crystal & space group & system & functional & remark & result \\
\hline
tetragonal ZnCdGa & P4/nmm & - & DFT (PBEsol) & - & DOS within ~0.4 eV of EF 0.341 states/eV per atom \\
tetragonal CaMg14Zr & P4/mmm & neutral Mg vacancy (site 1 of 5), supercell of 32 atoms & HSE06 hybrid DFT & - & DOS within ~0.4 eV of EF 0.484 states/eV per atom \\
cubic Sc3TlB & Pm-3m & neutral Tl-on-Sc antisite defect, supercell of 35 atoms & r²SCAN+SOC & - & DOS within ~0.4 eV of EF 0.641 states/eV per atom \\
orthorhombic In2BiS & Fddd & - & AM05 & - & DOS within ~0.4 eV of EF 0.318 states/eV per atom \\
Mo2NiAl5 & P4/mmm & neutral Ni vacancy, 32-atom cell & DFT (PBEsol) & - & DOS within ~0.4 eV of EF 0.589 states/eV per atom; spin polarization P close to the Fermi level -13.90 %; total spin magnetic moment of the cell 1.479 Bohr magnetons; largest local magnetic moment (spin contribution) 0.369 Bohr magnetons \\
MnFeAs & P-62m & Ge substituting for As (next to 6 Fe and 3 Mn), 1 in 9 & DFT (PBEsol) & - & DOS within ~0.4 eV of EF 0.571 states/eV per atom; spin polarization P close to the Fermi level -47.34 %; total spin magnetic moment of the cell 39.28 Bohr magnetons; largest local magnetic moment (spin contribution) 2.987 Bohr magnetons \\
tetragonal Au4Cu & I4/mmm & - & vdW-DF3-opt1 & doubtful & DOS within ~0.4 eV of EF 0.265 states/eV per atom \\
orthorhombic Ta2NbMoS8 & Pmm2 & - & optB88-vdW & - & DOS within ~0.4 eV of EF 0.566 states/eV per atom \\
hexagonal La6CoZn2 & P-62m & neutral La vacancy (14-fold site), supercell of 27 atoms & HSE06 hybrid DFT & - & DOS within ~0.4 eV of EF 0.885 states/eV per atom \\
Pt2In3 & P-3m1 & - & MS-PBEl & - & DOS within ~0.4 eV of EF 0.238 states/eV per atom \\
tetragonal MoIr5Al4 & P4/mmm & neutral Mo vacancy, supercell of 40 atoms & r²SCAN+SOC & - & DOS within ~0.4 eV of EF 0.298 states/eV per atom \\
Hf3ZrS7Te & Pm & - & rVV10 & - & DOS within ~0.4 eV of EF 0.155 states/eV per atom \\
hexagonal LaNiGe & P63/mmc & neutral Ni vacancy, supercell of 24 atoms & DFT-LDA & - & DOS within ~0.4 eV of EF 0.880 states/eV per atom \\
TaW3MoN5 & P3m1 & P substituting for N (site 1 of 5), 1 in 20 & r²SCAN+D3(BJ)-ATM & - & DOS within ~0.4 eV of EF 0.418 states/eV per atom \\
hexagonal CoPd & P-6m2 & Ni substitutional on Pd (site 1 of 2), Ni doping level: 25% & DFT (PBEsol) & - & DOS within ~0.4 eV of EF 1.087 states/eV per atom; spin polarization P close to the Fermi level -61.31 %; total spin magnetic moment of the cell 8.7 Bohr magnetons; largest local magnetic moment (spin contribution) 1.907 Bohr magnetons \\
tetragonal Ti3Ru & P4/mmm & Ta substitutional on Ti (14-fold site), 1 out of 24 & MS1 & - & DOS within ~0.4 eV of EF 1.077 states/eV per atom \\